amorphous oxide of In and Zn in the atomic ratio 5:1, O atom (bonded to 4 In; 2.91 Å from the defect) at an O vacancy holding one H (charge +1; as H on metal; the missing O was bonded to 3 In; nearest metals In at 1.9 Å, In at 2.0 Å, In at 2.1 Å, In at 3.6 Å and In at 3.7 Å)
functional: LAK on r²SCAN geometries
remark: such values missed their lab check; a learned potential made the glass; the sign means little, as η is near 1
¹⁷O QCC (C_Q): -2.75 MHz

amorphous In-Ga-Zn oxide (In:Ga:Zn = 2:1:1), O atom (of a hydroxyl; neighbours Ga at 1.88 Å (which has 4 O), Ga at 1.92 Å (5 O); H at 0.981 Å; 0.98 Å from the defect) at interstitial H (charge +1; as a hydroxyl; nearest metals Ga at 2.4 Å, Ga at 2.6 Å, Ga at 2.8 Å, In at 3.1 Å and Zn at 3.1 Å)
functional: HSE06 on r²SCAN geometries
remark: such values missed their lab check; a learned potential made the glass; the sign means little, as η is near 1
¹⁷O QCC (C_Q): 7.54 MHz
asymmetry parameter η of the electric field gradient tensor: 0.81

amorphous Ga-Zn oxide (Ga:Zn = 1:2), O atom (bonded to 1 Ga and 3 Zn; 3.43 Å from the defect) at interstitial H (charge +1; as a hydroxyl; nearest metals Zn at 2.3 Å, Zn at 2.5 Å, Ga at 2.6 Å, Zn at 2.8 Å and Zn at 2.9 Å)
functional: HSE06 on r²SCAN geometries
remark: such values missed their lab check; a learned potential made the glass
¹⁷O QCC (C_Q): -4.15 MHz

amorphous mixed oxide of indium, gallium and zinc in the atomic proportions 10:1:1, O atom (bonded to 4 In at 2.03 to 2.48 Å), defect-free, quenched sample 6
functional: LAK on r²SCAN geometries
remark: such values missed their lab check; a learned potential made the glass
¹⁷O QCC (C_Q): 1.98 MHz

glassy In2O3, O atom (bonded to 4 In; 3.98 Å from the defect) at interstitial H (charge +1; as a hydroxyl; nearest metals In at 2.5 Å, In at 2.6 Å, In at 2.6 Å, In at 3.0 Å and In at 3.4 Å)
functional: LAK on r²SCAN geometries
remark: such values missed their lab check; a learned potential made the glass
¹⁷O QCC (C_Q): 2.47 MHz

amorphous InGaZnO4 (cooled at 3 K/ps), O atom (bonded to 2 In, 1 Ga and 1 Zn; 3.45 Å from the defect) at an O vacancy (charge +2; the missing O was bonded to 2 In and 1 Ga; nearest metals In at 2.0 Å, Ga at 2.1 Å, Ga at 2.5 Å, In at 2.7 Å and Ga at 3.3 Å)
functional: r2SCAN meta-GGA
remark: such values missed their lab check; a learned potential made the glass
¹⁷O QCC (C_Q): -1.81 MHz
asymmetry parameter η of the electric field gradient tensor: 0.49

amorphous mixed oxide of indium, gallium and zinc in the atomic proportions 3:2:1, O atom (bonded to 1 In and 2 Ga at 1.83 to 2.24 Å), defect-free, quenched sample 8
functional: LAK on r²SCAN geometries
remark: such values missed their lab check; a learned potential made the glass
¹⁷O QCC (C_Q): 4.35 MHz

amorphous mixed oxide of indium, gallium and zinc in the atomic proportions 1:1:2, O atom (bonded to 1 Ga and 2 Zn; 3.18 Å from the defect) at an O vacancy (charge 0; the missing O was bonded to 2 Ga and 1 Zn; nearest metals Zn at 1.5 Å, Ga at 1.8 Å, Ga at 2.1 Å, Zn at 3.1 Å and Zn at 3.3 Å)
functional: LAK on r²SCAN geometries
remark: such values missed their lab check; a learned potential made the glass; includes a lasting rearrangement of the glass
¹⁷O QCC (C_Q): 4.26 MHz

amorphous mixed oxide of indium, gallium and zinc in the atomic proportions 1:4:1, O atom (bonded to 1 In and 2 Ga; 2.83 Å from the defect) at an O vacancy (charge +2; the missing O was bonded to 1 In, 2 Ga and 1 Zn; nearest metals Ga at 1.9 Å, Zn at 2.2 Å, In at 2.3 Å, Ga at 2.4 Å and Ga at 3.5 Å)
functional: LAK on r²SCAN geometries
remark: such values missed their lab check; a learned potential made the glass; includes a lasting rearrangement of the glass
¹⁷O QCC (C_Q): 5.18 MHz

amorphous oxide of Ga and Zn in the atomic ratio 5:1, O atom (bonded to 2 Ga and 1 Zn; 2.79 Å from the defect) at an O vacancy holding one H (charge +1; as H on metal; the missing O was bonded to 3 Ga; nearest metals Ga at 1.6 Å, Ga at 1.9 Å, Ga at 3.0 Å, Ga at 3.2 Å and Ga at 3.6 Å)
functional: r2SCAN meta-GGA
remark: such values missed their lab check; a learned potential made the glass; includes a lasting rearrangement of the glass
¹⁷O QCC (C_Q): -6.12 MHz
asymmetry parameter η of the electric field gradient tensor: 0.49

amorphous oxide of Ga and Zn in the atomic ratio 2:1, O atom (bonded to 3 Ga; 3.28 Å from the defect) at an O vacancy (charge +2; the missing O was bonded to 2 Ga and 1 Zn; nearest metals Zn at 2.2 Å, Ga at 2.9 Å, Ga at 3.4 Å, Ga at 3.4 Å and Zn at 3.4 Å)
functional: r2SCAN meta-GGA
remark: such values missed their lab check; a learned potential made the glass; includes a lasting rearrangement of the glass
¹⁷O QCC (C_Q): 6.32 MHz
asymmetry parameter η of the electric field gradient tensor: 0.29

amorphous mixed oxide of indium, gallium and zinc in the atomic proportions 2:3:1, O atom (bonded to 1 In and 3 Ga; 3.88 Å from the defect) at an O vacancy (charge 0; the missing O was bonded to 1 In and 2 Ga; nearest metals Ga at 1.6 Å, In at 1.7 Å, Ga at 2.2 Å, Zn at 2.9 Å and In at 3.1 Å)
functional: LAK on r²SCAN geometries
remark: such values missed their lab check; a learned potential made the glass
¹⁷O QCC (C_Q): -1.71 MHz

amorphous oxide of In and Zn in the atomic ratio 1:5, O atom (bonded to 4 Zn; 3.77 Å from the defect) at interstitial H (charge +1; as a hydroxyl; nearest metals Zn at 2.4 Å, Zn at 2.5 Å, Zn at 2.5 Å, Zn at 2.6 Å and In at 2.7 Å)
functional: r2SCAN meta-GGA
remark: such values missed their lab check; a learned potential made the glass
¹⁷O QCC (C_Q): 1.24 MHz
asymmetry parameter η of the electric field gradient tensor: 0.60

amorphous mixed oxide of indium, gallium and zinc in the atomic proportions 5:1:6, O atom (bonded to 1 In, 1 Ga and 2 Zn; 3.72 Å from the defect) at an O vacancy with one H 2.7 Å away (charge -1; as H on metal; the missing O was bonded to 2 In and 2 Zn; the metals nearest to the vacant site are In at 1.7 Å, Zn at 1.9 Å, In at 2.0 Å, Zn at 2.7 Å and Ga at 3.6 Å)
functional: LAK on r²SCAN geometries
remark: such values missed their lab check; a learned potential made the glass; it may ionize in a larger cell; metals trap two of the electrons, and in HSE06 such forms are almost never as stable as charge +1
¹⁷O QCC (C_Q): -2.95 MHz

glassy Ga2O3, O atom (neighbours Ga at 1.88 Å (which has 4 O), Ga at 1.93 Å (4 O), Ga at 1.94 Å (5 O); 2.36 Å from the defect) at an O vacancy (charge 0; the missing O was bonded to 3 Ga; nearest metals Ga at 1.5 Å, Ga at 1.6 Å, Ga at 2.1 Å, Ga at 3.2 Å and Ga at 3.4 Å)
functional: r2SCAN meta-GGA
remark: such values missed their lab check; a learned potential made the glass
¹⁷O QCC (C_Q): 5.08 MHz
asymmetry parameter η of the electric field gradient tensor: 0.21

amorphous mixed oxide of indium, gallium and zinc in the atomic proportions 1:3:2, O atom (bonded to 1 Ga and 2 Zn; to 2 Ga and 1 Zn without the defect; 2.74 Å from the defect) at an O vacancy holding one H (charge +1; as H on metal; the missing O was bonded to 1 Ga and 3 Zn; nearest metals Zn at 1.9 Å, Zn at 1.9 Å, Ga at 2.4 Å, Zn at 3.0 Å and Ga at 3.4 Å)
functional: LAK on r²SCAN geometries
remark: such values missed their lab check; a learned potential made the glass
¹⁷O QCC (C_Q): 4.14 MHz

amorphous oxide of In and Ga in the atomic ratio 1:2, O atom (bonded to 4 Ga; 3.87 Å from the defect) at an O vacancy (charge +2; the missing O was bonded to 3 Ga; nearest metals Ga at 1.9 Å, Ga at 2.2 Å, Ga at 2.6 Å, In at 2.8 Å and Ga at 3.1 Å)
functional: HSE06 on r²SCAN geometries
remark: such values missed their lab check; a learned potential made the glass; includes a lasting rearrangement of the glass; the sign means little, as η is near 1
¹⁷O QCC (C_Q): 2.80 MHz

amorphous mixed oxide of indium, gallium and zinc in the atomic proportions 2:1:3, O atom (bonded to 2 In and 1 Zn at 1.88 to 2.09 Å), defect-free, quenched sample 7
functional: LAK on r²SCAN geometries
remark: such values missed their lab check; a learned potential made the glass
¹⁷O QCC (C_Q): 4.00 MHz

amorphous oxide of In and Zn in the atomic ratio 1:2, O atom (bonded to 1 In and 3 Zn at 1.98 to 2.33 Å), defect-free, quenched sample 5
functional: LAK on r²SCAN geometries
remark: such values missed their lab check; a learned potential made the glass
¹⁷O QCC (C_Q): 3.38 MHz

amorphous mixed oxide of indium, gallium and zinc in the atomic proportions 3:1:1, O atom (bonded to 3 In and 1 Ga; to 2 In and 1 Ga without the defect; 2.40 Å from the defect) at interstitial H (charge -1; as a hydroxyl; nearest metals Ga at 2.4 Å, Ga at 2.4 Å, In at 3.0 Å, In at 3.0 Å and Zn at 3.3 Å)
functional: HSE06 on r²SCAN geometries
remark: such values missed their lab check; a learned potential made the glass; metals trap two of the electrons, and in HSE06 such forms are almost never as stable as charge +1; includes a lasting rearrangement of the glass
¹⁷O QCC (C_Q): 2.96 MHz

amorphous mixed oxide of indium, gallium and zinc in the atomic proportions 3:1:2, O atom (bonded to 1 In, 1 Ga and 1 Zn; 2.79 Å from the defect) at an O vacancy (charge +2; the missing O was bonded to 4 In; nearest metals In at 2.3 Å, In at 2.4 Å, In at 2.5 Å, In at 2.6 Å and Ga at 3.5 Å)
functional: HSE06 on r²SCAN geometries
remark: such values missed their lab check; a learned potential made the glass
¹⁷O QCC (C_Q): 5.76 MHz

amorphous mixed oxide of indium, gallium and zinc in the atomic proportions 1:3:6, O atom (bonded to 1 In, 1 Ga and 2 Zn at 1.92 to 2.25 Å), defect-free, quenched sample 6
functional: r²SCAN with semicore states
remark: such values missed their lab check; a learned potential made the glass; the sign means little, as η is near 1
¹⁷O QCC (C_Q): -2.39 MHz

amorphous In-Ga-Zn oxide (In:Ga:Zn = 5:1:3), O atom (bonded to 3 In and 1 Zn; 3.43 Å from the defect) at two interstitial H from a split H2 (charge 0; as one H on metal and a hydroxyl; the metals nearest to either H are Zn at 1.7 Å, Zn at 2.0 Å, In at 2.5 Å, In at 2.6 Å and In at 2.6 Å)
functional: LAK on r²SCAN geometries
remark: such values missed their lab check; a learned potential made the glass
¹⁷O QCC (C_Q): 1.71 MHz

amorphous oxide of In and Ga in the atomic ratio 2:1, O atom (bonded to 3 In and 1 Ga at 1.93 to 2.27 Å), defect-free, quenched sample 8
functional: r²SCAN with semicore states
remark: such values missed their lab check; a learned potential made the glass
¹⁷O QCC (C_Q): -2.36 MHz